| Formula | Space group | System | Functional | Remark | Result |
|---|---|---|---|---|---|
| gaseous Te(OMe)2 | - | - | PBE0-D3(BJ) | - | Te-O bond length (central atom to ligand) 1.944 Å; intrinsic atomic orbital partial charge on the central tellurium 0.84 e; net Bader charge on the Te center 1.12 e |
| HfO2 in the tetragonal P42/nmc structure with Ca replacing 6.25% of the cations, charge-balanced by vacancies on 3.12% of the O sites | - | clamped to the polar phase's (111) plane at -2% biaxial strain, in its own lowest orientation, one quasi-random Hf30Ca2O62 cell | r2SCAN+rVV10 | not checked against measurements; the tetragonal cell is distorted, and is tetragonal only on average | computed E_g (counting any defect levels) 4.6 eV |
| amorphous 4:2:3 indium-gallium-zinc oxide | - | In atom (bonded to 5 O at 2.02 to 2.25 Å), defect-free, quenched sample 3 | r2SCAN with semicore states | such values missed their lab check, which had only other elements; a learned potential made the glass | ¹¹⁵In C_Q 237 MHz |
| dissociation of gaseous Sb(CF3)Cl2⁻ into SbCl2⁻ and CF3 | - | - | ωB97M-V//ωB97X-D3(BJ) | not checked against measurements; a ground state's spin is unsure | energy of dissociation at 0 K 2.42 eV |
| decomposition of surface-bound CH3C(CH)CH3 to surface-bound CH3C(C)CH3 and hydrogen adatom on Ru(10-11) | - | - | r2SCAN+rVV10//rev-vdW-DF2 | the same calculation in rev-vdW-DF2 missed its lab check | E_TS − E_IS, with the adsorbed reactant as initial state 0.16 eV |
| the gas-phase ion-pair formation e⁻ + TiF4(AsH3) → TiF3(AsH3)⁺ + F⁻ + e⁻ | - | - | ωB97M-V//ωB97X-D3(BJ) | not checked against measurements | E_th (thermochemical, 0 K) 9.53 eV |
| β-Ga2O3 | - | substitutional Mo impurity at the Ga site, charge +3, on the Ga site with 4 O at 1.84 to 1.87 Å, atom: O with 1 Mo at 1.75 Å and 2 Ga at 2.20 to 2.21 Å, 1.8 Å from the defect | r2SCAN | - | net Bader charge on O in the ground state -1.01 e; change in O Bader charge relative to the perfect crystal 0.29 e |
| aqueous conversion of [Ga(C2H3O2)(H2O)5]²⁺ (octahedral, singlet, ligand bound by 1 carboxyl O) to [Ga(C2H3O2)(H2O)4]²⁺ (octahedral, singlet, ligand bound by 2 carboxyl O) | - | balanced by liquid water; ligand, in any protonation state: acetate | PBE0-D3(BJ)/SMD//B3LYP-D4 with no outer waters | not checked against measurements | ΔG° at 25 °C 16.5 kJ/mol |
| AlMe3 adsorbed on bare In0.5Ga0.5As(110) | - | coverage 0.69 per nm², intact | RPA+rSE@PBEsol//r2SCAN+rVV10 | not checked against measurements; the alloy is an ordered stand-in; counts from the monomer, though the vapour can be largely dimers | E_slab+ads − E_slab − E_ads,free -1.19 eV |
| a free-standing (110) film of 10 cation layers cut from rock salt (Fm-3m) GaN | - | bare | r2SCAN+rVV10 | not checked against measurements; it may have no barrier to the lower form; only metastable | surface excess stress parallel to the cell edge of length 2.98 Å (positive values indicate tension) -5.33 N/m; surface stress in the in-plane direction orthogonal to the 2.98 Å edge of the surface cell (positive values tensile) 7.59 N/m; magnitude of the surface stress f_xy (x along the 2.98 Å cell edge) 0.02 N/m |
| hydroxylated (0001) surface of wurtzite-type ZnO, bearing 5.6 bridging OH groups per square nanometre | - | reaction O-H* + InEt3 → O-InEt2* + C2H6 (first ligand exchange), 1.08 nm² cell | r2SCAN+rVV10 | not checked against measurements; the polar slab has an unscreened field | pre-reaction adsorption energy, negative when bound -1.91 eV; reaction energy ΔE, separated reactants → separated products -2.17 eV; reaction energy ΔE, separated reactants → separated products, at the most favorable site found -2.45 eV; ΔE_rxn from the separated reactants to the adsorbed products, prior to desorption -2.59 eV; desorption energy E_des (gaseous product) 0.42 eV |
| first transition state in the aqueous cleavage of the Si-C bond of SiF3-CH(SiH3)2 (a cluster model of SiC or SiCO) by HF2⁻ | - | 3 further explicit waters, etchant at 1 mol/L, associative path; at this point: Si-F forms | B3LYP-D4/C-PCM | - | interatomic distance r(Si-C) for the bond to the departing group 1.829 Å; imag. freq. (abs. value) 128 cm⁻¹; Si···F distance for the bond being formed 2.389 Å; entering group–reaction centre–leaving group angle 84 degrees |
| amorphous 2:2:1 indium-gallium-zinc oxide | - | Ga atom (bonded to 5 O; 3.87 Å from the defect) at interstitial H (charge -1; as H on metal; nearest metals In at 2.0 Å, Ga at 2.1 Å, In at 2.2 Å, Ga at 2.6 Å and Ga at 3.0 Å) | LAK on r2SCAN geometries | such values missed their lab check; a learned potential made the glass; usually not the lowest form at this charge | ⁷¹Ga NMR quadrupolar coupling parameter C_Q -19.6 MHz |
| AgO | P4_2/mmc, no. 131 | - | PBEsol | - | unit-cell parameter a 3.229 Å; c lattice constant 5.480 Å |
| e + SnCl3(NH2) → NH2 + SnCl3+ + 2e (dissociative ionization, gas phase) | - | - | B2GP-PLYP-D3(BJ)//ωB97X-D3(BJ) | not checked against measurements | E_th (thermochemical, 0 K) 11.66 eV |
| Si30C10O55H30 supercell representing OSG (SiCOH) with 1 terminal methyl per 3 Si | - | reaction Si-O + HCl → Si-Cl + H-O of one molecule with one Si-O bond, at one 1.65 Å bond picked for a low transition state, with the attacked Si bonded to 3 O and 1 C, and the leaving O to 2 Si at an angle of 122° to the bond | r2SCAN+rVV10 | not checked against measurements; the glass is a bond-switching model | energy of the unreacted molecule adjacent to the bond vs. the isolated molecule and guest-free glass -0.40 eV |